Simulation summary

Within DFT-r2SCAN, an In atom (with a share of the trapped electrons; neighbours O at 2.07, 2.07 and 2.14 Å; nearest metal In at 2.66 Å; 2.84 Å from the defect) at an O vacancy holding one H (charge -1; as H on metal; the missing O was bonded to 1 In, 1 Ga and 1 Zn; nearest metals Zn at 1.5 Å, Ga at 2.0 Å, In at 2.8 Å, In at 3.2 Å and Ga at 3.3 Å) in amorphous InGaZnO4 generated with a cooling rate of 270 K/ps (remark: such values missed their lab check, which had only other elements; a learned potential made the glass; it may ionize in a larger cell; metals trap two of the electrons, and in HSE06 such forms are almost never as stable as charge +1) is found to have a quadrupole coupling C_Q of ¹¹⁵In of 266 MHz and a field-gradient asymmetry η of 0.35.